| formula | case | method | remark | result |
|---|---|---|---|---|
| a-SiO2 slab with 4.1 surface OH per nm² | reaction O-H* + HfCp2Cl2 → O-Hf(C5H5)Cl2* + CpH (HfCp2Cl2 = dichlorobis(cyclopentadienyl)hafnium) at a full inhibitor layer of (dimethylamino)trimethylsilane (bound by SiMe3(NMe2) + H* → SiC3H9* + C2H7N; 2.8 per nm²), lateral cell area: 1.45 nm² | r2SCAN+rVV10 | a spectator ligand has slipped on or left its metal; one patch of a glass that a learned potential made; the slab has a lower form | Bader charge of the reacting O atom at the transition state -1.47 e; Bader charge of the reacting H atom at the transition state 0.34 e; Bader charge of the reacting Hf atom at the transition state 2.40 e; Bader charge of the reacting C atom at the transition state -0.29 e |
| a-Si2N2O (NH2: 1.7 nm⁻², OH: 3.4 nm⁻², NH: 3.4 nm⁻²) | reaction O-H* + MoO2Cl2 → O-MoO2Cl* + HCl at a full inhibitor layer of (dimethylamino)trimethylsilane (bound by SiMe3(NMe2) + H* → SiC3H9* + C2H7N; 2.5 per nm²), less one molecule per cell,, lateral cell area: 1.18 nm² | r2SCAN+rVV10 | one patch of a glass that a learned potential made; the slab has a lower form | Bader charge of the reacting O atom at the transition state -1.44 e; Bader charge of the reacting H atom at the transition state 0.58 e; Bader charge of the reacting N atom at the transition state -1.51 e; Bader charge of the reacting Mo atom at the transition state 2.57 e; Bader charge of the reacting Cl atom at the transition state -0.62 e |
| a-Al2O3 slab with 7.2 surface OH per nm² | reaction O-H* + Ru(tmm)(CO)3 → O-Ru(CO)3(tmm·H)* (Ru(tmm)(CO)3 = tricarbonyl(trimethylenemethane)ruthenium) at a full inhibitor layer of ethanol (bound by EtOH + OH* → C2H5O* + H2O; 5.4 per nm²), less one molecule per cell,, lateral cell area: 1.11 nm² | r2SCAN+rVV10 | one patch of a glass that a learned potential made; the slab has a lower form | Bader charge of the reacting O atom at the transition state -1.40 e; Bader charge of the reacting H atom at the transition state 0.42 e; Bader charge of the reacting Ru atom at the transition state 1.06 e; Bader charge of the reacting C atom at the transition state -0.23 e |
| Cu2O(100) with 5.6 bridging OH/nm² (model of native copper oxide) | reaction C6H6N* + H* → aniline at a full inhibitor layer of aniline (bound by aniline + OH* → C6H6N* + H2O; 4.2 per nm²), lateral cell area: 1.43 nm² | r2SCAN+rVV10 | - | Bader charge of the reacting O atom at the transition state -1.14 e; Bader charge of the reacting H atom at the transition state 0.55 e; Bader charge of the reacting N atom at the transition state -1.20 e |
| bare HfO2(-111) in the monoclinic phase | reaction Hf(NMe2)3* → Hf(NMe2)2* + NMe2* (further dissociation; following Hf(NMe2)4 → Hf(NMe2)3* + NMe2*; the grafted Hf is bonded to three O of the surface), 1.31 nm² slab cell | r2SCAN+rVV10 | - | Bader charge of the reacting O atom at the transition state -1.38 e; Bader charge of the reacting Hf atom at the transition state 2.56 e; Bader charge of the reacting N atom at the transition state -1.22 e |
| hydroxylated monoclinic ZrO2(-111), with 4.5 bridging OH per nm² | reaction O-H* + InMe3 → O-InMe2* + CH4 (first ligand exchange), 1.33 nm² cell | r2SCAN+rVV10 | charges from the smooth valence density | Bader charge of the reacting O atom at the transition state -1.29 e; Bader charge of the reacting H atom at the transition state 0.45 e; Bader charge of the reacting In atom at the transition state 1.39 e; Bader charge of the reacting C atom at the transition state -0.41 e |
| a-Ta2O5 slab with 4.7 surface OH per nm² | reaction [C4H9O3P]H* + HfCl4 → [C4H9O3P]HfCl3* + HCl at a full inhibitor layer of butylphosphonic acid (bound by BuPO3H2 + OH* → PC4H10O3* + H2O; 4.7 per nm²), lateral cell area: 1.27 nm² | r2SCAN+rVV10 | one patch of a glass that a learned potential made; the slab has a lower form | Bader charge of the reacting O atom at the transition state -1.48 e; Bader charge of the reacting H atom at the transition state 0.46 e; Bader charge of the reacting Hf atom at the transition state 2.57 e; Bader charge of the reacting Cl atom at the transition state -0.51 e |
| amorphous InGaZnO4 with 6.9 OH per nm² | reaction Hf(NMe2)4 → Hf(NMe2)3* + NMe2* (Hf(NMe2)4 = tetrakis(dimethylamido)hafnium), 1.16 nm² cell | r2SCAN+rVV10 | crowded by its periodic images; one patch of a glass that a learned potential made; the saddle may be that of another motion; the slab has a lower form | Bader charge of the reacting O atom at the transition state -1.29 e; Bader charge of the reacting Ga atom at the transition state 1.92 e; Bader charge of the reacting Hf atom at the transition state 2.53 e; Bader charge of the reacting N atom at the transition state -1.26 e |
| bare Mo(110) | reaction MoO2Cl2 → MoOCl2* + O* at a full inhibitor layer of CF3COOH (bound by CF3COOH → C2OF3* + O* + ½ H2; 3.9 per nm²), 1.54 nm² cell | r2SCAN+rVV10 | its electronic state is in doubt | Bader charge of the reacting O atom at the transition state -1.05 e |
| hydroxylated MgO(111), with 13.1 bridging OH per nm² | reaction OH* + aniline → NHPh* + H2O (surface group's replacement), 0.91 nm² cell | r2SCAN+rVV10 | - | Bader charge of the reacting O atom at the transition state -1.41 e; Bader charge of the reacting N atom at the transition state -1.33 e; Bader charge of the reacting H atom at the transition state 0.58 e |